Simulation summary

Crystal & Space group & Theory & Result \\
\hline
ZrTi3Ta4Si4 & I4mm & optB88-vdW & density of states within about 0.4 eV of the Fermi energy 0.564 states/eV per atom \\
Ag2LiAsTeSe3 & P1 & HSE06 & calculated electronic band gap 1.2 eV \\